RuCoAl2 in Cmmm by SG4 → elastic constant C33 343.1 GPa, elastic constant C44 135.7 GPa, Poisson's ratio (Hill average) 0.254, longitudinal speed of sound in a polycrystal 7.089 km/s, transverse speed of sound in a polycrystal 4.071 km/s, elastic Debye temperature 583.1 K